Task: estimate the r²SCAN+rVV10 with HSE06 band edges result for an O-for-S substitution in TlSbP<sub>2</sub>S<sub>6</sub> in P2<sub>1</sub> (site at 0.33 0.42 0.0, multiplicity 2, Wyckoff letter a) (remark: further charges may be stable).
Answer: (0/+) CTL above the VBM 0.13 eV and (0/+) CTL below the CBM 2.50 eV

Q: What does r²SCAN with HSE06 band edges give for antisite Ti on the Sc sublattice in ScTiSbO<sub>6</sub> in P-31c?
A: The ZPL position for hole capture by a center of charge 0 is 3.48 eV, the relaxation energy for hole capture in charge state 0 is 0.72 eV, the mean energy of the phonons coupled to hole capture by a centre of charge 0 is 80 meV, the lower bound on the Huang–Rhys factor S for hole capture in charge state 0 is 9.0, the classical barrier ΔE<sub>b</sub> for non-radiative hole capture in the 0 charge state is 2.67 eV and the luminescence band maximum for radiative capture of a hole by the defect with charge 0 is 2.77 eV.

Q: What does r²SCAN+rVV10 give for Cr<sub>3</sub>Te<sub>4</sub> in C2/m?
A: The average volume per atom is 24.6 Å3/atom.

Task: estimate the r²SCAN+rVV10 result for SrMn<sub>2</sub>Sb<sub>2</sub> (10-11) in P-3m1 (Mn termination above Sb).
Answer: surface energy per unit area 0.58 J m⁻²